First-principles data

crystal  case  theory  remark  samarium segregation energy relative to the mid-slab position, negative values favorable [eV per Sm]
substrate-free HfO2 film 6 cation layers thick, cut parallel to the (-111) plane of the monoclinic P21/c crystal  Hf-site Sm doping in the second metal layer, 2 Sm and 1 vacant O site per 44 Å² of film, uncapped  PBEsol on r²SCAN+rVV10 geometries  the same calculation in r2SCAN+rVV10 missed its lab check; includes a move of the O vacancy to the surface  -0.482